Simulation summary

1. amorphous SiO2 with 4.1 OH groups/nm², surface O atom (bonded to Si, and to Si of the adsorbate; 0.4 Å below the adsorbate-free surface's top heavy atom) beside the adsorbed product of the step O-Si(OEt)3* + H2O → O-Si(OH)(OEt)2* + EtOH (earlier: Si(OEt)4 binds at O-H and loses OEt as EtOH), adsorption density 0.69 nm⁻²: r²SCAN+rVV10 (remark: one small patch, and a learned potential made the glass; the surface is metastable, as it has a lower form; the product may have lower forms) length of the O–Si bond 1.61 Å, O–Si(ads) bond length 1.64 Å